Computed values

r2SCAN+rVV10 run on monoclinic cobalt platinum niobium selenide Co2PtNb4Se12 in C2/m finished: 3d-projected local density of states at the Fermi level per eV per cobalt atom = 0.072, 5d-projected local density of states at the Fermi level per eV per platinum atom = 0.37, 4d-projected local density of states at the Fermi level per eV per niobium atom = 0.28, 4p-projected local density of states at the Fermi level per eV per selenium atom = 0.091
r2SCAN run on orthorhombic Ba-Pt compound Ba5Pt in Pmma finished: 5d-projected local density of states at the Fermi level per eV per barium atom = 0.86, 5d-projected local density of states at the Fermi level per eV per platinum atom = 0.11
r2SCAN run on cubic cobalt germanide CoGe2 in Fm-3m finished: 3d-projected local density of states at the Fermi level per eV per cobalt atom = 0.64, 4s-projected local density of states at the Fermi level per eV per germanium atom = 0.037, 4p-projected local density of states at the Fermi level per eV per germanium atom = 0.24
r2SCAN run on orthorhombic Ti-Al compound Ti4Al in Imma finished: 3d-projected local density of states at the Fermi level per eV per titanium atom = 0.69, 3p-projected local density of states at the Fermi level per eV per aluminum atom = 0.16
r2SCAN run on MgMn6As4 in P-6m2 finished: 3d-projected local density of states at the Fermi level per eV per manganese atom = 0.62, 4s-projected local density of states at the Fermi level per eV per arsenic atom = 0.015, 4p-projected local density of states at the Fermi level per eV per arsenic atom = 0.19
r2SCAN run on MnCo4In in F-43m finished: 3d-projected local density of states at the Fermi level per eV per manganese atom = 0.29, 3d-projected local density of states at the Fermi level per eV per cobalt atom = 1.05, 5s-projected local density of states at the Fermi level per eV per indium atom = 0.056, 5p-projected local density of states at the Fermi level per eV per indium atom = 0.26
r2SCAN run on Sr2Ir4InGe3 in P-4m2 finished: 4d-projected local density of states at the Fermi level per eV per strontium atom = 0.31, 5d-projected local density of states at the Fermi level per eV per iridium atom = 0.41, 5s-projected local density of states at the Fermi level per eV per indium atom = 0.075, 5p-projected local density of states at the Fermi level per eV per indium atom = 0.32, 4s-projected local density of states at the Fermi level per eV per germanium atom = 0.061, 4p-projected local density of states at the Fermi level per eV per germanium atom = 0.28
r2SCAN run on tetragonal Sr-Zn-Ga-Al compound SrZnGa2Al in I-4m2 finished: 4d-projected local density of states at the Fermi level per eV per strontium atom = 0.30, 3d-projected local density of states at the Fermi level per eV per zinc atom = 0.010, 4s-projected local density of states at the Fermi level per eV per gallium atom = 0.015, 4p-projected local density of states at the Fermi level per eV per gallium atom = 0.27, 3p-projected local density of states at the Fermi level per eV per aluminum atom = 0.13
r2SCAN run on tetragonal Ti-Zn-Al compound Ti4ZnAl4 in I4/mmm finished: 3d-projected local density of states at the Fermi level per eV per titanium atom = 1.19, 3d-projected local density of states at the Fermi level per eV per zinc atom = 0.024, 3p-projected local density of states at the Fermi level per eV per aluminum atom = 0.30
r2SCAN+rVV10 run on A7 P in R-3m finished: 3p-projected local density of states at the Fermi level per eV per phosphorus atom = 0.095
r2SCAN run on Sr3RhPd in P21/c finished: 4d-projected local density of states at the Fermi level per eV per strontium atom = 0.36, 4d-projected local density of states at the Fermi level per eV per rhodium atom = 0.51, 4d-projected local density of states at the Fermi level per eV per palladium atom = 0.087
r2SCAN run on monoclinic tungsten molybdenum nickel phosphide WMoNiP3 in C2/m finished: 5d-projected local density of states at the Fermi level per eV per tungsten atom = 0.70, 4d-projected local density of states at the Fermi level per eV per molybdenum atom = 0.58, 3d-projected local density of states at the Fermi level per eV per nickel atom = 0.48, 3p-projected local density of states at the Fermi level per eV per phosphorus atom = 0.18